Mercury at a substitutional site (HgC) in cubic diamond (C) (total magnetic moment 3 μB for q = +1 and 2 μB for q = 0) was studied in HSE06 hybrid DFT (remark: the spin is unsure; such values missed their lab check), where its spectral width of the emission at T = 0 K (e⁻ capture, initial q = +1) equals 0.17 eV and its PL band width W(0 K) for hole capture by the 0 state equals 0.18 eV.
Within HSE06 ΔSCF on r2SCAN geometries, Mg on Al's site next to a vacancy of O in alpha-Al2O3 (space group R-3c) (charge +1, atom: Mg with 5 O at 1.91 to 2.06 Å, part of the defect) (remark: such values missed their lab check, which had only other elements; the frozen core may make Mg's shifts 10 to 20% too large) is found to have a Mg 2p XPS chemical shift vs. Mg on the Al site (q = -1) of 1.44 eV.
the reaction ClCO⁺(g) → CCl⁺(g) + O(g) was studied in ωB97M-V//ωB97X-D3(BJ) (remark: not checked against measurements), where its ΔE_diss(0 K) equals 7.73 eV.
Be on Si's site in zinc-blende GeSi (space group F-43m) (ordered model, charge -2, no free-carrier scattering, 1e20 defects/cm³) was studied in PBEsol (partly with r2SCAN force constants) + T-matrix and Boltzmann transport (remark: the same calculation in r2SCAN missed its lab check on dopants that give free carriers; the change in the bonds probably reaches beyond the atoms calculated; the real, disordered material conducts heat much less well), where its mean phonon-defect scattering rate at 0.5 THz (force-constant perturbation only) equals 0.0052 ns⁻¹, its mean phonon-defect scattering rate at 1 THz (force-constant perturbation only) equals 0.089 ns⁻¹, its mean phonon-defect scattering rate at 1.5 THz (force-constant perturbation only) equals 0.56 ns⁻¹, its mean phonon-defect scattering rate at 2 THz (force-constant perturbation only) equals 3.6 ns⁻¹, its mean phonon-defect scattering rate at 3 THz (force-constant perturbation only) equals 25 ns⁻¹ and its mean phonon-defect scattering rate at 4 THz (force-constant perturbation only) equals 20 ns⁻¹.
the reaction MoBr4* → MoBr3* + Br* on Mo(110) was studied in harmonic transition-state theory on rev-vdW-DF2 (remark: this method missed its lab check on barriers; the path may rise further; it probably has a faster way to split; only an estimate, as no saddle converged; a reactant or product has no intact minimum; further bonds break past the saddle), where its decadic logarithm of the forward rate coefficient in s⁻¹ at 200 °C equals 12.1, its decadic logarithm of the forward rate coefficient in s⁻¹ at 300 °C equals 12.1, its decadic logarithm of the forward rate coefficient in s⁻¹ at 400 °C equals 12.1 and its log10 of the reaction probability per gas-surface collision at 300 °C equals 0.0.
Within ωB97M-V//ωB97X-D3(BJ), gaseous Hf(NMe2) (name: (dimethylamido)hafnium) is found to have a Hf 5d character of the orbital vacated on vertical ionization of 88 %, a residual weight of the vertically ionized orbital after projecting out the occupied free-atom shells of 9 % and a r.m.s. radius of the orbital that loses an electron on vertical ionisation of 1.4 Å.
Within r2SCAN meta-GGA, a Ga atom (bonded to 4 O and 1 H; to 5 O without the defect; 1.80 Å from the defect) at an O vacancy holding two H (charge 0; as two H on metals; the missing O was bonded to 4 Ga; nearest metals Ga at 1.8 Å, Ga at 2.1 Å, Ga at 2.2 Å, Ga at 2.3 Å and Ga at 3.2 Å) in amorphous-phase Ga2O3 (remark: not checked against measurements; a learned potential made the glass; with the core hole its sign may differ) is found to have an initial-state Ga 1s core-level shift (CLS) from the mean Ga binding energy in the defect-free film of 0.15 eV and an initial-state gallium 1s core-electron binding energy minus that of the same atom without the defect of 0.07 eV.
Within HSE06 on r2SCAN geometries, a Zn atom (bonded to 4 O; 3.57 Å from the defect) at an O vacancy holding two H (charge 0; as two H on metals; the missing O was bonded to 1 Ga and 3 Zn; nearest metals Ga at 1.9 Å, Zn at 2.0 Å, Zn at 2.0 Å, Zn at 2.3 Å and Ga at 3.4 Å) in amorphous In-Ga-Zn oxide (In:Ga:Zn = 1:3:6) (remark: such values missed their lab check; a learned potential made the glass) is found to have an electric quadrupole interaction constant C_Q(⁶⁷Zn) of -17.6 MHz.
Within r2SCAN+rVV10 on r2SCAN geometries, (111) cleavage with Cu occupying interstitial sites on the fracture plane in Si (space group Fd-3m) (1.95 Cu atoms/nm² (1 per 4 primitive surface cells), charge-neutral supercell, cleaved between atomic layers 2.36 Å apart) (remark: not checked against measurements; may depend on the slab's thickness; less certain, as the guest may lift the face's reconstruction) is found to have a change in relaxed cleavage energy per copper atom (energy of segregation from the crystal to the cleaved surface, negative means embrittlement) of -0.93 eV, a relative shift of the relaxed separation work from the pure-crystal value of -8.8 % and an energy per unit cross-sectional area to cleave into two relaxed surfaces of 3.01 J m-2.
gaseous AlI (name: aluminium monoiodide) was studied in PBE0-D3(BJ)//ωB97X-D3(BJ), where its IE_v equals 8.65 eV and its adiabatic ionisation potential (AIP) equals 8.63 eV.
Within ωB97X-D3(BJ), gaseous GeCl(OEt) (name: chloro(ethoxo)germanium) is found to have a zero-point vibrational energy (ZPVE) of 1.968 eV.
gaseous ZnPh⁺ (singlet, cation of: phenylzinc) was studied in ωB97X-D3(BJ), where its Zn partial atomic charge (Hirshfeld) equals 0.84 e and its Hirshfeld charge on the phenyl ligand equals 0.16 e.
A surface Al atom (bonded to 7 Al, and to O of the adsorbate; 0.3 Å above the adsorbate-free surface's top heavy atom) beside intact adsorbed acetylacetone (enol) on bare Al(111) (coverage 0.91 per nm²) was studied in r2SCAN on r2SCAN+rVV10 geometries, where its net Bader charge of the aluminum atom in the ground state equals 0.55 e and its atoms-in-molecules (AIM) charge on Al with the core vacancy present and its charge counted equals -0.65 e.
Within rev-vdW-DF2, the reaction Ni(PF3)4(g) + 2 SiCl4(g) + 4 H2(g) → NiSi2(s) + 4 PF3(g) + 8 HCl(g) (remark: this method missed its lab check, putting depositions too far uphill) is found to have an electronic reaction energy ΔEr of 6.78 eV, a reaction free energy at 200 °C with each gas at 1 bar of 2.69 eV, a reaction free energy at 300 °C with each gas at 1 bar of 1.89 eV and a reaction free energy at 400 °C with each gas at 1 bar of 1.10 eV.
Within optB88-vdW//rev-vdW-DF2, the splitting of adsorbed cyclo[CH(SiI)CHCHCHCH] into surface-bound Cp and SiI fragments on the RhSi(011) slab terminated by silicon (MnP-type phase, cell edges b < a < c) (remark: the same calculation in rev-vdW-DF2 missed its lab check; further bonds break past the saddle) is found to have an activation energy from the adsorbed reactant of 0.72 eV.
Within r2SCAN meta-GGA, oxygen vacancy, low-density amorphous InGaZnO4, 5.53 g/cc (average of O sites with first-shell composition In2Zn1) (remark: a learned potential made the glass; not checked against measurements) is found to have an energy relative to the average O site, charge +2 of -0.11 eV.